crystal	system	theory	remark	reaction threshold energy from thermochemistry at 0 K [eV]
gas-phase ion-pair formation e⁻ + AlH2(iPr) → AlH(iPr)⁺ + H⁻ + e⁻	-	CCSD(T)//ωB97X-D3(BJ)	not checked against measurements	9.31
gas-phase dissociative electron attachment e⁻ + SiMe3(NEtMe) → SiMe2(NEtMe) + CH3⁻	-	PBE0-D3(BJ)//ωB97X-D3(BJ)	not checked against measurements	3.77
gas-phase dissociative electron attachment e⁻ + TiCl3(OtBu) → TiCl3 + OtBu⁻	-	ωB97M-V//ωB97X-D3(BJ)	not checked against measurements	2.25
ion-pair production in the gas phase (e + CF2CFCF2 → CF2CFCF⁺ + F⁻ + e)	parent molecule: pentafluoroallyl radical	B2GP-PLYP-D3(BJ)//ωB97X-D3(BJ)	not checked against measurements	9.91
the gas-phase ion-pair formation e⁻ + AlH3(C2H4) → AlH3⁻ + C2H4⁺ + e⁻	-	ωB97M-V//ωB97X-D3(BJ)	not checked against measurements	10.42
gas-phase dissociative ionization e⁻ + HfI(NMe2)3 → HfI(NMe2)2 + NMe2⁺ + 2 e⁻	-	PBE0-D3(BJ)//ωB97X-D3(BJ)	not checked against measurements; a ground state's spin is unsure; the ion is taken intact, though it has a lower isomer	12.81
dissociative electron capture by gaseous MoO2HCl to give MoO2H + Cl⁻	-	PBE0-D3(BJ)//ωB97X-D3(BJ)	not checked against measurements	0.94
gas-phase dissociative ionization e⁻ + GeCl3(NHtBu) → GeCl2(NHtBu) + Cl⁺ + 2 e⁻	-	PBE0-D3(BJ)//ωB97X-D3(BJ)	not checked against measurements	16.74